{"formula": "Pb2AlNbO6", "sg": "Fm-3m", "case": "+2.4% uniaxial strain along [110]", "xc": "GLLB-SC", "hole eff. mass (directional harmonic avg.) [m_e]": 0.467}
{"formula": "LiLa2AgO2Se2", "sg": "No. 115", "xc": "DFT (r2SCAN)", "hole eff. mass (directional harmonic avg.) [m_e]": 0.591}
{"formula": "Sr6TeS4Se", "sg": "No. 12", "case": "at 1 gigapascals", "xc": "DFT (r2SCAN)", "hole eff. mass (directional harmonic avg.) [m_e]": 0.536}
{"formula": "chalcopyrite CdSiP2", "xc": "TASK", "hole eff. mass (directional harmonic avg.) [m_e]": 0.323, "experiment": "hole mass = 0.7 m_e (chalcopyrite)"}
{"formula": "BaSr2Ti3O9", "sg": "No. 164", "case": "(0001) biaxial strain, ε∥ = +2.4%, ε⊥ = 0", "xc": "DFT (r2SCAN)", "hole eff. mass (directional harmonic avg.) [m_e]": 1.271, "strain energy per atom [meV atom⁻¹]": 17.90, "mean in-plane stress σ∥ (positive = tensile) [GPa]": 9.707}
{"formula": "ordered MoS1.5Te0.25Se0.25", "sg": "No. 1", "xc": "rev-vdW-DF2", "hole eff. mass (directional harmonic avg.) [m_e]": 0.909}
{"formula": "Zn2CdSe3", "sg": "Cmc21", "xc": "DFT (r2SCAN)", "hole eff. mass (directional harmonic avg.) [m_e]": 0.315}
{"formula": "ullmannite-type IrBiS", "case": "ε_[001] = -1.2%, uniaxial", "xc": "DFT (r2SCAN)", "remark": "doubtful", "hole eff. mass (directional harmonic avg.) [m_e]": 0.418}
{"formula": "LiZrRhSn", "sg": "No. 216", "xc": "DFT-LDA", "hole eff. mass (directional harmonic avg.) [m_e]": 0.941, "GH [GPa]": 74.80, "modulus of elasticity (Hill average) [GPa]": 191.8, "second-order elastic constant C11 [GPa]": 212.8, "second-order elastic constant C12 [GPa]": 113.7}
{"formula": "Tl2SeCl4Br2", "sg": "No. 139", "xc": "DFT-LDA", "remark": "doubtful", "hole eff. mass (directional harmonic avg.) [m_e]": 1.264}
{"formula": "Li2CdGeS3Se", "sg": "No. 8", "xc": "HSEsol", "remark": "doubtful", "hole eff. mass (directional harmonic avg.) [m_e]": 0.636}
{"formula": "Sr3SiO", "sg": "Pnma", "case": "+1.2% biaxial strain in the (001) plane", "xc": "DFT (PBEsol)", "hole eff. mass (directional harmonic avg.) [m_e]": 0.189, "strain energy per atom [meV atom⁻¹]": 1.967, "mean in-plane stress σ∥ (positive = tensile) [GPa]": 1.079}
{"formula": "PbCd3SeTe3", "sg": "No. 160", "xc": "DFT (PBEsol)", "hole eff. mass (directional harmonic avg.) [m_e]": 1.370}
{"formula": "C8H12P4", "sg": "P-1", "case": "at 3 GPa", "xc": "r²SCAN+D3(BJ)", "remark": "doubtful", "hole eff. mass (directional harmonic avg.) [m_e]": 1.124}
{"formula": "C6H6N2O2Te", "sg": "No. 2", "xc": "r²SCAN+D4+SOC", "hole eff. mass (directional harmonic avg.) [m_e]": 2.245}
{"formula": "Mg3MoN4", "sg": "Pmn21", "case": "-0.75% biaxial strain in the (010) plane", "xc": "MS-B86bl", "remark": "doubtful", "hole eff. mass (directional harmonic avg.) [m_e]": 1.690}
{"formula": "C6H2B2Cl2Se4", "sg": "P-1", "xc": "rev-vdW-DF2", "remark": "doubtful", "hole eff. mass (directional harmonic avg.) [m_e]": 2.621}
{"formula": "Sc2Se2S", "sg": "No. 160", "xc": "rev-vdW-DF2", "hole eff. mass (directional harmonic avg.) [m_e]": 0.506, "GH [GPa]": 21.37, "modulus of elasticity (Hill average) [GPa]": 53.68, "second-order elastic constant C11 [GPa]": 105.5, "second-order elastic constant C12 [GPa]": 26.84}
{"formula": "β-WO3", "sg": "No. 60", "case": "at 8 gigapascals", "xc": "r²SCAN+SOC", "remark": "doubtful: the result may have an error that comes from the set-up or the analysis", "hole eff. mass (directional harmonic avg.) [m_e]": 2.096}
{"formula": "AlB4N5", "sg": "No. 82", "xc": "TASK", "hole eff. mass (directional harmonic avg.) [m_e]": 0.559}
{"formula": "ordered In0.5Ga0.5S0.25Se0.75", "sg": "No. 6", "case": "(001) biaxial strain, ε∥ = -3.6%, ε⊥ = 0", "xc": "rev-vdW-DF2", "hole eff. mass (directional harmonic avg.) [m_e]": 0.255, "strain energy per atom [meV atom⁻¹]": 22.80, "mean in-plane stress σ∥ (positive = tensile) [GPa]": -4.029}
{"formula": "ordered GaSe0.75S0.25", "sg": "No. 186", "case": "ε_[1-100] = -2.4%, uniaxial", "xc": "EV93", "hole eff. mass (directional harmonic avg.) [m_e]": 0.430}
{"formula": "ZrSnPtS6", "sg": "P3m1", "case": "+1% biaxial strain in the (0001) plane, other dimensions held", "xc": "rev-vdW-DF2", "hole eff. mass (directional harmonic avg.) [m_e]": 1.475, "strain energy per atom [meV atom⁻¹]": 2.129, "mean in-plane stress σ∥ (positive = tensile) [GPa]": 1.783}
{"formula": "C5H8N4O4", "sg": "Cc", "case": "at 2 GPa", "xc": "rVV10", "hole eff. mass (directional harmonic avg.) [m_e]": 2.711}